Computed values

NiSc6S5 in C2/m | r²SCAN | volumetric mass density 3.79 g cm⁻³ | energy relative to the most stable decomposition products 12 meV atom⁻¹ | cohesive energy of the solid 5.47 eV atom⁻¹ | DOS at the Fermi level 0.28 per eV per atom
Li9Zn7N8 in F-43m | r²SCAN | volumetric mass density 4.62 g cm⁻³ | energy relative to the most stable decomposition products 20 meV atom⁻¹ | cohesive energy of the solid 3.00 eV atom⁻¹ | DOS at the Fermi level 0.21 per eV per atom
ReIr3 in P63/mmc | r²SCAN | volumetric mass density 22.22 g cm⁻³ | energy relative to the most stable decomposition products 53 meV atom⁻¹ | cohesive energy of the solid 7.37 eV atom⁻¹ | DOS at the Fermi level 0.85 per eV per atom
Sn(NO3)4 in P21/c | r²SCAN+rVV10 | volumetric mass density 2.86 g cm⁻³ | energy relative to the most stable decomposition products 3 meV atom⁻¹ | cohesive energy of the solid 3.86 eV atom⁻¹
TlHf4Zr2N7 in R-3m | r²SCAN | volumetric mass density 10.67 g cm⁻³ | cohesive energy of the solid 6.86 eV atom⁻¹ | DOS at the Fermi level 0.177 per eV per atom
ZnBe3O4 in P-43m | r²SCAN | volumetric mass density 4.04 g cm⁻³ | energy relative to the most stable decomposition products 122 meV atom⁻¹ | cohesive energy of the solid 5.53 eV atom⁻¹
AgMg3Pd(PO4)3 in C2/c | r²SCAN+rVV10 | volumetric mass density 4.34 g cm⁻³ | energy relative to the most stable decomposition products 2 meV atom⁻¹ | cohesive energy of the solid 5.30 eV atom⁻¹
InPO4 in Pnma | r²SCAN | volumetric mass density 4.67 g cm⁻³ | energy relative to the most stable decomposition products 6 meV atom⁻¹ | cohesive energy of the solid 5.10 eV atom⁻¹; vs lab value: InPO4 (orthorhombic, Cmcm): density = 4.9 g/cm³ (298 K)
Mg2Pd2In in P4/mbm | r²SCAN | volumetric mass density 6.98 g cm⁻³ | energy relative to the most stable decomposition products 35 meV atom⁻¹ | cohesive energy of the solid 3.38 eV atom⁻¹ | DOS at the Fermi level 0.36 per eV per atom
CdZnBe2O4 in Pc | r²SCAN | volumetric mass density 5.53 g cm⁻³ | energy relative to the most stable decomposition products 76 meV atom⁻¹ | cohesive energy of the solid 4.82 eV atom⁻¹
Sr5CuIr4O18 in P1 | r²SCAN | volumetric mass density 6.50 g cm⁻³ | energy relative to the most stable decomposition products 59 meV atom⁻¹ | cohesive energy of the solid 4.95 eV atom⁻¹
VCr4Ga2Ge2C3 in R3m | LDA | volumetric mass density 7.09 g cm⁻³ | energy relative to the most stable decomposition products 18 meV atom⁻¹ | DOS at the Fermi level 0.57 per eV per atom
Co2Zn in I4/mmm | r²SCAN | volumetric mass density 8.77 g cm⁻³ | energy relative to the most stable decomposition products 50 meV atom⁻¹ | cohesive energy of the solid 3.63 eV atom⁻¹ | DOS at the Fermi level 0.52 per eV per atom
FeCoP in P-62m | r²SCAN | volumetric mass density 7.50 g cm⁻³ | energy relative to the most stable decomposition products 15 meV atom⁻¹ | cohesive energy of the solid 4.68 eV atom⁻¹ | DOS at the Fermi level 0.46 per eV per atom
Cu2BeSiTe4 in Pc | r²SCAN | volumetric mass density 5.59 g cm⁻³ | energy relative to the most stable decomposition products 15 meV atom⁻¹ | cohesive energy of the solid 3.37 eV atom⁻¹
PrTi2Al20 in Fd-3m | r²SCAN | volumetric mass density 3.29 g cm⁻³ | energy relative to the most stable decomposition products 1 meV atom⁻¹ | DOS at the Fermi level 0.31 per eV per atom
titanium(III) borate in C2/c | r²SCAN+U | volumetric mass density 3.73 g cm⁻³ | energy relative to the most stable decomposition products -44 meV atom⁻¹
FeCo2Ge4 in C2/m | r²SCAN | volumetric mass density 7.60 g cm⁻³ | energy relative to the most stable decomposition products 172 meV atom⁻¹ | cohesive energy of the solid 4.17 eV atom⁻¹
ThTiN2 in Pmmn | r²SCAN | volumetric mass density 9.49 g cm⁻³ | energy relative to the most stable decomposition products 69 meV atom⁻¹ | cohesive energy of the solid 6.82 eV atom⁻¹ | DOS at the Fermi level 0.27 per eV per atom
Ac2Ti2O7 in Fd-3m | r²SCAN+U | volumetric mass density 7.30 g cm⁻³ | energy relative to the most stable decomposition products 135 meV atom⁻¹
Mg46N31H3 in P1 | r²SCANh | volumetric mass density 2.64 g cm⁻³ | energy relative to the most stable decomposition products 64 meV atom⁻¹
1T-niobium disulphide | r²SCAN+D4 | volumetric mass density 4.42 g cm⁻³ | energy relative to the most stable decomposition products 44 meV atom⁻¹ | DOS at the Fermi level 0.65 per eV per atom; vs lab value: NbS2 (rhombohedral, R3m): density = 4.4 g/cm³ (298 K)
Rb8HBr4F3 in R-3m | r²SCAN+rVV10 | volumetric mass density 3.63 g cm⁻³ | energy relative to the most stable decomposition products 49 meV atom⁻¹ | cohesive energy of the solid 3.17 eV atom⁻¹
CuIn2AsSe2 in I-4m2 | r²SCAN+rVV10 | volumetric mass density 5.71 g cm⁻³ | energy relative to the most stable decomposition products 9 meV atom⁻¹ | cohesive energy of the solid 3.45 eV atom⁻¹